DFT results

DFT-HSE06 run on Ba6PtRu2O12Cl2 (P-3m1) finished: ε∞ = 3.71, optical refractive index = 1.93, double refraction = 0.029, reflectivity below the band gap = 0.100, electronic part of the polarisability (αel) = 50.4 Å³ per formula unit
r2SCAN and HSE06 run on LiO2 (lithium superoxide) (Pbca) finished: ε∞ = 2.50, ionic dielectric constant ε_ion = 10.8, optical refractive index = 1.58, double refraction = 0.135, reflectivity below the band gap = 0.051, electronic part of the polarisability (αel) = 2.28 Å³ per formula unit
r2SCAN+U and HSE06 run on indium vanadium oxide In2V2O7 (Cm) finished: ε∞ = 5.41, ionic dielectric constant ε_ion = 21.6, optical refractive index = 2.33, double refraction = 0.495, reflectivity below the band gap = 0.159, electronic part of the polarisability (αel) = 20.8 Å³ per formula unit
DFT-HSE06 run on FeSe2 (iron diselenide) (Pa-3) finished: ε∞ = 11.3, optical refractive index = 3.36, double refraction = 0.000, reflectivity below the band gap = 0.293, electronic part of the polarisability (αel) = 8.87 Å³ per formula unit
DFT-r2SCAN run on strontium aluminum nitride Sr3Al3N5 (P-1) finished: ε∞ = 4.89, ionic dielectric constant ε_ion = 10.1, optical refractive index = 2.21, double refraction = 0.063, reflectivity below the band gap = 0.142, electronic part of the polarisability (αel) = 21.7 Å³ per formula unit
DFT-r2SCAN run on Li3P7 (trilithium heptaphosphide) (P2_12_12_1) finished: ε∞ = 6.14, ionic dielectric constant ε_ion = 3.70, optical refractive index = 2.48, double refraction = 0.018, reflectivity below the band gap = 0.180, electronic part of the polarisability (αel) = 29.8 Å³ per formula unit
DFT-HSE06 run on Nd2Cu2O5 (Pbam) finished: ε∞ = 5.24, optical refractive index = 2.29, double refraction = 0.120, reflectivity below the band gap = 0.153, electronic part of the polarisability (αel) = 15.0 Å³ per formula unit
DFT-r2SCAN run on barium magnesium aluminum nitride BaMg2Al2N4 (Cm) finished: ε∞ = 5.18, ionic dielectric constant ε_ion = 9.40, optical refractive index = 2.28, double refraction = 0.068, reflectivity below the band gap = 0.152, electronic part of the polarisability (αel) = 16.0 Å³ per formula unit
DFT-HSE06 run on Pd2OCl2 (palladium(II) oxychloride) (I4_1/amd) finished: ε∞ = 4.71, optical refractive index = 2.17, double refraction = 0.067, reflectivity below the band gap = 0.136, electronic part of the polarisability (αel) = 13.2 Å³ per formula unit
DFT-r2SCAN run on Ba2CaV2O8 (R-3m) (remark: has imaginary modes) finished: ε∞ = 3.70, optical refractive index = 1.92, double refraction = 0.033, reflectivity below the band gap = 0.100, electronic part of the polarisability (αel) = 22.1 Å³ per formula unit, largest ωLO among the polar modes = 1013 cm⁻¹
DFT-r2SCAN run on Sr2Ti4O9F2 (C2/m) finished: ε∞ = 4.58, ionic dielectric constant ε_ion = 28.6, optical refractive index = 2.14, double refraction = 0.105, reflectivity below the band gap = 0.132, electronic part of the polarisability (αel) = 27.1 Å³ per formula unit
DFT-r2SCAN run on magnesium tantalum oxide Mg3Ta2O8 (C2/c) finished: ε∞ = 3.46, ionic dielectric constant ε_ion = 7.75, optical refractive index = 1.86, double refraction = 0.094, reflectivity below the band gap = 0.091, electronic part of the polarisability (αel) = 17.2 Å³ per formula unit
PBEsol+U run on V3OF5 (C2/m) finished: ε∞ = 10.1, ionic dielectric constant ε_ion = 6.79, optical refractive index = 3.19, double refraction = 2.599, reflectivity below the band gap = 0.273, electronic part of the polarisability (αel) = 19.1 Å³ per formula unit
DFT-r2SCAN run on CaGa2As2O7 (R32) finished: ε∞ = 3.18, ionic dielectric constant ε_ion = 6.31, optical refractive index = 1.78, double refraction = 0.115, reflectivity below the band gap = 0.079, electronic part of the polarisability (αel) = 18.3 Å³ per formula unit
r2SCAN and r2SCAN+rVV10 run on BiAs3S6 (P2_1/m) (remark: has imaginary modes) finished: ε∞ = 12.1, optical refractive index = 3.48, double refraction = 1.099, reflectivity below the band gap = 0.306, electronic part of the polarisability (αel) = 42.7 Å³ per formula unit, largest ωLO among the polar modes = 378 cm⁻¹
r2SCAN+U and HSE06 run on Y2CoTiO6 (P21/c) finished: ε∞ = 4.63, ionic dielectric constant ε_ion = 19.0, optical refractive index = 2.15, double refraction = 0.059, reflectivity below the band gap = 0.133, electronic part of the polarisability (αel) = 14.9 Å³ per formula unit
DFT-r2SCAN run on monoclinic lanthanum oxyorthosilicate finished: ε∞ = 3.63, ionic dielectric constant ε_ion = 11.0, optical refractive index = 1.91, double refraction = 0.040, reflectivity below the band gap = 0.097, electronic part of the polarisability (αel) = 13.1 Å³ per formula unit; vs experiment: refractive index = 1.875 (at 589 nm, greatest principal value)
r2SCAN and r2SCAN+rVV10 run on CsY(SeO3)Cl2 (P2_1/c) finished: ε∞ = 2.75, ionic dielectric constant ε_ion = 4.27, optical refractive index = 1.66, double refraction = 0.084, reflectivity below the band gap = 0.061, electronic part of the polarisability (αel) = 17.3 Å³ per formula unit
r2SCAN+U and PBEsol+U run on barium cobalt manganese oxide Ba3CoMn2O9 (C2/m) finished: ε∞ = 6.54, ionic dielectric constant ε_ion = 14.4, optical refractive index = 2.56, double refraction = 0.449, reflectivity below the band gap = 0.192, electronic part of the polarisability (αel) = 29.9 Å³ per formula unit
DFT-HSE06 run on yttrium cobalt rhodium oxide Y2CoRhO6 (P2_1/c) finished: ε∞ = 5.87, optical refractive index = 2.42, double refraction = 0.076, reflectivity below the band gap = 0.173, electronic part of the polarisability (αel) = 16.0 Å³ per formula unit
DFT-HSE06 run on Sr2Cu2ZnO2S2 (I4/mmm) finished: ε∞ = 5.41, optical refractive index = 2.33, double refraction = 0.061, reflectivity below the band gap = 0.159, electronic part of the polarisability (αel) = 20.1 Å³ per formula unit
DFT-HSE06 run on Ba2OBr2 (Ibam) finished: ε∞ = 3.23, optical refractive index = 1.80, double refraction = 0.023, reflectivity below the band gap = 0.081, electronic part of the polarisability (αel) = 15.7 Å³ per formula unit
r2SCAN and r2SCAN+rVV10 run on barium calcium magnesium phosphide BaCaMgP2 (Cmc2_1) finished: ε∞ = 7.49, ionic dielectric constant ε_ion = 8.97, optical refractive index = 2.74, double refraction = 0.035, reflectivity below the band gap = 0.216, electronic part of the polarisability (αel) = 21.4 Å³ per formula unit
DFT-HSE06 run on palladium hafnium fluoride Pd2HfF8 (C2/m) finished: ε∞ = 2.77, optical refractive index = 1.66, double refraction = 0.148, reflectivity below the band gap = 0.062, electronic part of the polarisability (αel) = 13.6 Å³ per formula unit
DFT-r2SCAN run on zinc gallium oxide Zn2Ga2O5 (R3m) finished: ε∞ = 4.05, ionic dielectric constant ε_ion = 8.17, optical refractive index = 2.01, double refraction = 0.008, reflectivity below the band gap = 0.113, electronic part of the polarisability (αel) = 11.8 Å³ per formula unit
DFT-r2SCAN run on rhombohedral B4C (R-3m) finished: ε∞ = 7.84, ionic dielectric constant ε_ion = 0.90, optical refractive index = 2.80, double refraction = 0.282, reflectivity below the band gap = 0.224, electronic part of the polarisability (αel) = 6.12 Å³ per formula unit; vs experiment: refractive index = 3.19 (at 18500 nm)
r2SCAN and r2SCAN+rVV10 run on SiSF2 (Pnna) (remark: has imaginary modes) finished: ε∞ = 2.54, optical refractive index = 1.59, double refraction = 0.168, reflectivity below the band gap = 0.052, electronic part of the polarisability (αel) = 5.93 Å³ per formula unit, largest ωLO among the polar modes = 975 cm⁻¹
r2SCAN and r2SCAN+rVV10 run on SrCuPS4 (I-4) finished: ε∞ = 5.24, ionic dielectric constant ε_ion = 5.03, optical refractive index = 2.29, double refraction = 0.173, reflectivity below the band gap = 0.154, electronic part of the polarisability (αel) = 23.5 Å³ per formula unit
DFT-r2SCAN run on BaCuSi2P3 (P2_1/m) finished: ε∞ = 9.54, ionic dielectric constant ε_ion = 5.82, optical refractive index = 3.09, double refraction = 0.617, reflectivity below the band gap = 0.261, electronic part of the polarisability (αel) = 27.0 Å³ per formula unit
DFT-r2SCAN run on Ca4Al6O12S (I-43m) finished: ε∞ = 2.67, ionic dielectric constant ε_ion = 4.43, optical refractive index = 1.64, double refraction = 0.000, reflectivity below the band gap = 0.058, electronic part of the polarisability (αel) = 31.4 Å³ per formula unit
r2SCAN+U and HSE06 run on barium cobalt ruthenium oxide BaCoRuO6 (P312) finished: ε∞ = 7.17, ionic dielectric constant ε_ion = 7.36, optical refractive index = 2.68, double refraction = 0.950, reflectivity below the band gap = 0.208, electronic part of the polarisability (αel) = 20.1 Å³ per formula unit
DFT-HSE06 run on SrLaAuTeSe2 (Cmcm) finished: ε∞ = 6.97, optical refractive index = 2.64, double refraction = 0.204, reflectivity below the band gap = 0.203, electronic part of the polarisability (αel) = 28.0 Å³ per formula unit